{"formula": "WV2C2Si", "sg": "P63/mmc", "case": "on the lattice of WTi2C2Si", "xc": "GGA-PBEsol", "remark": "doubtful", "ρ(300 K) [μΩ·cm]": 67}
{"formula": "SnZrSe4", "sg": "I-4", "xc": "GGA-PBEsol", "elastic stiffness constant C33 [GPa]": 26.23, "elastic stiffness constant C44 [GPa]": 9.28, "Voigt-Reuss-Hill Poisson ratio ν_VRH": 0.296, "longitudinal wave speed cL in a polycrystal [km/s]": 2.116, "aggregate shear-wave velocity VS [km/s]": 1.139, "θD from elastic constants [K]": 121.3}
{"formula": "Co4RhNb", "sg": "F-43m, no. 216", "xc": "r2SCAN meta-GGA", "remark": "doubtful", "lowest ω_opt(Γ) (< 0 if imaginary) [cm-1]": 110.9}
{"formula": "Cd2MgC3N6", "sg": "C2/m, no. 12", "xc": "HSE06 hybrid DFT", "remark": "doubtful: it includes the strain energy of another functional's geometry", "mixing energy relative to MgCN2 and CdCN2 in the R-3m structure [meV atom⁻¹]": 4.038}
{"formula": "ZnBeGe2N4", "sg": "I-4, no. 82", "xc": "r2SCAN meta-GGA", "remark": "without LO-TO splitting", "ω_max(Γ) [cm-1]": 765}
{"formula": "Ir5Mo", "sg": "Cmmm, no. 65", "xc": "HSE06 hybrid DFT", "lowest ω_opt(Γ) (< 0 if imaginary) [cm-1]": 88.62}
{"formula": "H6O2ICl", "sg": "R3m, no. 160", "case": "-2% biaxial strain in the (0001) plane", "xc": "rVV10", "strain energy [meV atom⁻¹]": 0.966, "mean in-plane stress (negative in compression) [GPa]": -0.545}
{"formula": "La4P3Sb", "sg": "Cmmm, no. 65", "case": "on the lattice of Y4P3Sb", "xc": "PBEsol+SOC", "computed band gap [eV]": 0.0}
{"formula": "V5RhZn2", "sg": "P-4m2", "xc": "DFT-LDA", "remark": "doubtful: it includes the strain energy of another functional's geometry", "formation energy [eV/atom]": -0.1}
{"formula": "Pb6SSe4Te", "sg": "P3m1, no. 156", "xc": "r2SCAN meta-GGA", "computed band gap [eV]": 0.7}
{"formula": "Ga2Al3InN6", "sg": "Cm, no. 8", "case": "+1.5% biaxial strain in the (001) plane", "xc": "r2SCAN meta-GGA", "strain energy [meV atom⁻¹]": 6.680, "mean in-plane stress (negative in compression) [GPa]": 6.075}
{"formula": "AgPt5", "sg": "C2/m", "xc": "HSE06 hybrid DFT", "computed band gap [eV]": 0.0}